First-principles data

formula	case	functional	remark	binding energy per atom relative to isolated adatoms (positive = bound) [eV]
cluster of 4 molybdenum atoms on hydroxylated monoclinic HfO2(-111) with 2.3 terminal OH per nm² and 2.3 bridging OH per nm²	most stable configuration found, no reaction with the surface	HSE06+D3(BJ)//r²SCAN+rVV10	the same calculation in r2SCAN+rVV10 missed its lab check; the intact adatom is only metastable; rests on an intact structure that is metastable against reacting with the surface	1.73